Calculated properties

Within r²SCAN, monoclinic Ca4Pd3Ag2 (C2/m) is found to have an E_form of -0.5 eV atom⁻¹.
monoclinic Tl5USe4 (C2/m) was studied in r²SCAN+rVV10, where its E_form equals -0.7 eV atom⁻¹.
Within r²SCAN, trigonal Co2RhIr2 (P-3m1) is found to have an E_form of 0.0 eV atom⁻¹.
triclinic MgV5O12 (P1) was studied in r²SCAN+U, where its E_form equals -2.4 eV atom⁻¹.
Within r²SCAN, tetragonal La2NiPd4As3 (P-4m2) is found to have an E_form of -0.9 eV atom⁻¹.
RaNiO2 (Cmcm) was studied in r²SCAN+U, where its E_form equals -1.9 eV atom⁻¹.
Within r²SCAN, tetragonal Ba2Au7Zn (P-4m2) is found to have an E_form of -0.5 eV atom⁻¹.
triclinic CaHf15O31 (P1) was studied in r²SCAN, where its E_form equals -3.7 eV atom⁻¹.
monoclinic Mn2Pd5Pt5 (C2/m) was studied in r²SCAN, where its E_form equals -0.3 eV atom⁻¹.
monoclinic C14H14Br2NbO4 (C2/c) was studied in r²SCAN+rVV10, where its E_form equals -0.3 eV atom⁻¹.
Within r²SCAN, orthorhombic PuFeH5 (Immm) is found to have an E_form of -0.3 eV atom⁻¹.
YCu4P3 (P4/mmm) was studied in r²SCAN, where its E_form equals -0.5 eV atom⁻¹.
Within r²SCAN, TlCaBiO4 (Imma) is found to have an E_form of -1.6 eV atom⁻¹.
Within r²SCAN+rVV10, monoclinic Sn4TeSeS2 (P2/m) is found to have an E_form of -0.4 eV atom⁻¹.
orthorhombic Cs3TaTe2S2 (Fmm2) was studied in r²SCAN+rVV10, where its E_form equals -1.3 eV atom⁻¹.
orthorhombic TlCeFeS3 (Cmcm) was studied in r²SCAN+rVV10, where its E_form equals -1.2 eV atom⁻¹.
Rb5AlMo4O16 (P1) was studied in r²SCAN, where its E_form equals -2.3 eV atom⁻¹.
orthorhombic CoNi6Pt5 (Immm) was studied in r²SCAN, where its E_form equals -0.1 eV atom⁻¹.
Within r²SCAN, orthorhombic Ba3Mg3In8 (Immm) is found to have an E_form of -0.5 eV atom⁻¹.
tetragonal MgZrP (P4/nmm) was studied in r²SCAN, where its E_form equals -0.8 eV atom⁻¹.
rhombohedral TaHTeSe (R3m) was studied in r²SCAN+rVV10, where its E_form equals -0.7 eV atom⁻¹.
Within r²SCAN+U+rVV10, monoclinic MnTcCl6 (C2) is found to have an E_form of -1.2 eV atom⁻¹.
Within r²SCAN, paraelectric lithium niobate (R-3c) is found to have an E_form of -2.8 eV atom⁻¹. Experimentally, LiNbO3 (R3c) has a formation enthalpy of -2.774 eV/atom.
hexagonal Ir7Sn4B3 (P6_3/m) was studied in r²SCAN, where its E_form equals -0.3 eV atom⁻¹.
orthorhombic La3Ni9Si2 (Immm) was studied in r²SCAN, where its E_form equals -0.4 eV atom⁻¹.
Ba2Pt4Ga3Sb (P-4m2) was studied in r²SCAN, where its E_form equals -0.9 eV atom⁻¹.
Within r²SCAN+rVV10, orthorhombic C7H8OS2 (Pca2_1) is found to have an E_form of -0.1 eV atom⁻¹.
Heusler Co2NbAl was studied in r²SCAN, where its E_form equals -0.5 eV atom⁻¹.
tetragonal Ca2Au2Al6Si3 (I4mm) was studied in r²SCAN, where its E_form equals -0.4 eV atom⁻¹.
orthorhombic SnSbO4 (Cmmm) was studied in r²SCAN, where its E_form equals -1.6 eV atom⁻¹.
Within r²SCAN+rVV10, tetragonal Cu6TaVTe8 (P-4m2) is found to have an E_form of -0.3 eV atom⁻¹.
Mg3Zn6Ga5 (Pmmn) was studied in r²SCAN, where its E_form equals -0.1 eV atom⁻¹.